Simulation summary

With harmonic transition-state theory on r²SCAN+rVV10//rev-vdW-DF2, we obtain for the reaction TiF4* + Al* → TiF3* + AlF* on Al-terminated γ-TiAl(110) precovered with 17.5 Al per nm² (cell cross-section 1.37 nm^2) (remark: the same calculation in rev-vdW-DF2 missed its lab check on clean surfaces' barriers; the barrier may be too low, as DFT didn't follow the whole path; the slab's lower magnetic state isn't used; may be too fast, as any rise to the separated fragments isn't counted) a log10 of the site-normalized forward rate constant in s⁻¹ at unit coverages, 200 °C of 3.0, a log10 of the site-normalized forward rate constant in s⁻¹ at unit coverages, 300 °C of 4.9 and a log10 of the site-normalized forward rate constant in s⁻¹ at unit coverages, 400 °C of 6.2.

Calculations on the bond scission HCHO(a) → HCO(a) + H(a) on Ru(0001) with an ethylbenzene adlayer of 1.3 molecules/nm² (1.59 nm² cell, PhEt: ethylbenzene) with harmonic transition-state theory on optB88-vdW//rev-vdW-DF2 (remark: the same calculation in rev-vdW-DF2 missed its lab check on clean surfaces' barriers) yield a log10(k$_1$/s⁻¹), forward step, T = 200 °C of 12.4, a log10(k$_1$/s⁻¹), forward step, T = 300 °C of 12.5 and a log10(k$_1$/s⁻¹), forward step, T = 400 °C of 12.6.

Calculations on the dissociation step Ir(CH$_2$CHCH$_2$)(CO)$_3$(ad) → Ir(CO)$_3$(ad) + CH$_2$CHCH$_2$(ad) on Ir(111) precovered with 3.1 × 10¹⁴ CH$_2$CHCH$_2$/cm² (cell cross-section 1.61 nm^2) with harmonic transition-state theory on r²SCAN+rVV10//rev-vdW-DF2 (remark: the same calculation in rev-vdW-DF2 missed its lab check on clean surfaces' barriers; a bond is so stretched that an adsorbate may be little more than its pieces; a ligand is bound by another atom than usual; the barrier may be far too high, as the path may not begin at the reactant's lowest pose; may be too fast, as any rise to the separated fragments isn't counted) yield a log10(k$_1$/s⁻¹), forward step, T = 200 °C of 4.9, a log10(k$_1$/s⁻¹), forward step, T = 300 °C of 6.5 and a log10(k$_1$/s⁻¹), forward step, T = 400 °C of 7.6.

With harmonic transition-state theory on optB88-vdW//rev-vdW-DF2, we obtain for the reaction SiH3Cl* → SiH2Cl* + H* on Si-terminated NbSi2(10-12) precovered with 5.2 I per nm² (1.53 nm² cell) (remark: the same calculation in rev-vdW-DF2 missed its lab check on clean surfaces' barriers; the saddle has no imaginary mode on a rigid slab; the layer rearranges into a higher form than its reference, and a lower one may exist; getting through the layer probably has a higher barrier) a log10(k$_1$/s⁻¹), forward step, T = 200 °C of 8.8, a log10(k$_1$/s⁻¹), forward step, T = 300 °C of 9.2, a log10(k$_1$/s⁻¹), forward step, T = 400 °C of 9.5, a log10(k$_{rev}$/s⁻¹) at 300 °C, per site at unit coverages of 6.2 and a log10 of the reactive sticking coefficient at 300 °C, neglecting site blocking by the layer of -1.5.

With harmonic transition-state theory on rev-vdW-DF2, we obtain for the Langmuir–Hinshelwood step MoO$_2$Cl$_2$* + Si* → MoO$_2$Cl* + SiCl* on Si-precovered (8.9 Si per nm²), Si-terminated Mo$_3$Si(110) (cell cross-section 1.35 nm^2) (remark: this method missed its lab check on clean surfaces' barriers; an adsorbed state may be short-lived; the surface itself rearranges; the layer rearranges into a higher form than its reference, and a lower one may exist; a lower path, on which other bonds change too, may exist; may be too fast, as any rise to the separated fragments isn't counted; further bonds break past the saddle) a log10 of the site-normalized forward rate constant in s⁻¹ at unit coverages, 200 °C of 4.2, a log10 of the site-normalized forward rate constant in s⁻¹ at unit coverages, 300 °C of 5.7 and a log10 of the site-normalized forward rate constant in s⁻¹ at unit coverages, 400 °C of 6.7.

With harmonic transition-state theory on rev-vdW-DF2, we obtain for the reaction Hf(NH)Br2* + H* → Hf(NH)Br* + HBr* on Hf/N-terminated HfN(100) (remark: this method missed its lab check on barriers; freeing the products takes more than this barrier; the path's real top is probably higher; only an estimate, as no saddle converged; a reactant or product has no intact minimum) a log10 of the site-normalized forward rate constant in s⁻¹ at unit coverages, 200 °C of -14.6, a log10 of the site-normalized forward rate constant in s⁻¹ at unit coverages, 300 °C of -9.6 and a log10 of the site-normalized forward rate constant in s⁻¹ at unit coverages, 400 °C of -6.1.

With harmonic transition-state theory on RPBE//rev-vdW-DF2, we obtain for the reaction AlCl3* → AlCl2* + Cl* on Al-terminated Al3Ti(110) precovered with 8.6 Br per nm² (1.4 nm² cell) (remark: the surface itself rearranges; the layer has a lower arrangement that the search missed; the layer rearranges into a higher form than its reference, and a lower one may exist; may include a further rebuilding of the surface; only an estimate, as no saddle converged; may be too fast, as any rise to the separated fragments isn't counted) a log10(k$_1$/s⁻¹), forward step, T = 200 °C of -4.1, a log10(k$_1$/s⁻¹), forward step, T = 300 °C of -1.3 and a log10(k$_1$/s⁻¹), forward step, T = 400 °C of 0.6.

With harmonic transition-state theory on optB88-vdW//rev-vdW-DF2, we obtain for the reaction HCOOH* → CHOH* + O* on Mo(321) precovered with 9.0 CO per nm² (1.11 nm² cell) (remark: the same calculation in rev-vdW-DF2 missed its lab check on clean surfaces' barriers; the surface itself rearranges; the layer has a lower arrangement that the search missed; the barrier may be too high, as the path starts above the reactants' lowest state; the layer rearranges into a higher form than its reference, and a lower one may exist; the search may have missed a lower arrangement of the layer) a log10(k$_1$/s⁻¹), forward step, T = 200 °C of 9.1, a log10(k$_1$/s⁻¹), forward step, T = 300 °C of 9.7 and a log10(k$_1$/s⁻¹), forward step, T = 400 °C of 10.2.

With harmonic transition-state theory on r²SCAN+rVV10//rev-vdW-DF2, we obtain for the reaction CHCCHCC* → CHCC* + CHC* on Al/Co-terminated CoAl(110) precovered with 6.6 O per nm² (0.91 nm² cell) (remark: the same calculation in rev-vdW-DF2 missed its lab check on clean surfaces' barriers; the layer rearranges into a higher form than its reference, and a lower one may exist; the energy of spin polarization is rev-vdW-DF2's; the barrier may be far too high, as the top wasn't joined to the reactant; no saddle, as the path falls straight to the products; the slab's lower magnetic state isn't used) a log10(k$_1$/s⁻¹), forward step, T = 200 °C of -1.9, a log10(k$_1$/s⁻¹), forward step, T = 300 °C of 0.8 and a log10(k$_1$/s⁻¹), forward step, T = 400 °C of 2.8.

Calculations on the surface dissociation step CH$_3$NCH$_2$* + * → CH$_3$NCH* + H* on Co/Si-terminated CoSi$_2$(110) with harmonic transition-state theory on optB88-vdW//rev-vdW-DF2 (remark: the same calculation in rev-vdW-DF2 missed its lab check on barriers) yield a log10(k$_1$/s⁻¹), forward step, T = 200 °C of 7.6, a log10(k$_1$/s⁻¹), forward step, T = 300 °C of 8.6, a log10(k$_1$/s⁻¹), forward step, T = 400 °C of 9.2, a log10(k$_{rev}$/s⁻¹) at 300 °C, per site at unit coverages of 9.2 and a common logarithm of the reaction probability per molecule striking the surface from the gas at 300 °C of 0.0.

Calculations on the reaction SiF2CH3* → SiFCH3* + F* on Si/Ti-terminated Ti5Si3(0001) with harmonic transition-state theory on RPBE//rev-vdW-DF2 (remark: the program warned about an electronic state) yield a log10(k$_1$/s⁻¹), forward step, T = 200 °C of 1.2, a log10(k$_1$/s⁻¹), forward step, T = 300 °C of 3.2, a log10(k$_1$/s⁻¹), forward step, T = 400 °C of 4.6 and a log10(k$_{rev}$/s⁻¹) at 300 °C, per site at unit coverages of -0.3.

With harmonic transition-state theory on optB88-vdW//rev-vdW-DF2, we obtain for the reaction Zr(MeCp)(CH3)* → Zr(MeCp)* + CH3* on Si-terminated ZrSi2(021) (axes c < a < b) (remark: the same calculation in rev-vdW-DF2 missed its lab check on barriers) a log10(k$_1$/s⁻¹), forward step, T = 200 °C of 11.0, a log10(k$_1$/s⁻¹), forward step, T = 300 °C of 11.4, a log10(k$_1$/s⁻¹), forward step, T = 400 °C of 11.7 and a log10(k$_{rev}$/s⁻¹) at 300 °C, per site at unit coverages of 1.4.